Calculated properties

| Compound | Theory | Separation between the metal and substrate slabs [Å] |
|---|---|---|
| LaAlO3(10−14) (rhombohedral perovskite structure) with a RuAl(110) overlayer | r2SCAN+rVV10 | 1.61 |